{"compound": "R-3c Cr2O3(0001) on P41212 SiO2(101)", "method": "r2SCAN+rVV10", "shortest nearest-neighbor distance across the interface [Å]": 1.61}
{"compound": "hexagonal Co(0001)/tetragonal ZrO2(101) interface", "method": "r2SCAN+rVV10", "shortest nearest-neighbor distance across the interface [Å]": 2.04, "interface dipole Δ [eV]": 0.556}